Simulation summary

Na₅P₃Sn in P2₁/c
functional: r²SCAN
mean on site force constant (Na): 33 N/m
mean on site force constant (Sn): 172 N/m
mean on site force constant (P): 93 N/m

I₆O₁₈Rb₂Zr in R3̄
functional: r²SCAN
mean on site force constant (Rb): 34 N/m
mean on site force constant (Zr): 342 N/m
mean on site force constant (I): 598 N/m
mean on site force constant (O): 213 N/m

SbSe2 in C2/m
functional: r2SCAN+rVV10
mean on site force constant (Sb): 102 N/m
mean on site force constant (Se): 98 N/m

NdTl in Pm3̄m
functional: r²SCAN
mean on site force constant (Nd): 72 N/m
mean on site force constant (Tl): 53 N/m

HfIn₂O₅ in Pnma
functional: r²SCAN
mean on site force constant (In): 196 N/m
mean on site force constant (Hf): 487 N/m
mean on site force constant (O): 201 N/m

LiPrSn in P63mc
functional: r²SCAN
mean on site force constant (Li): 45 N/m
mean on site force constant (Pr): 79 N/m
mean on site force constant (Sn): 79 N/m

C₂HN₃ in Cmc2₁
functional: r²SCAN
mean on site force constant (C): 673 N/m
mean on site force constant (H): 255 N/m
mean on site force constant (N): 660 N/m

CaO₂Zn in Pnma
functional: r²SCAN
mean on site force constant (Ca): 138 N/m
mean on site force constant (Zn): 167 N/m
mean on site force constant (O): 154 N/m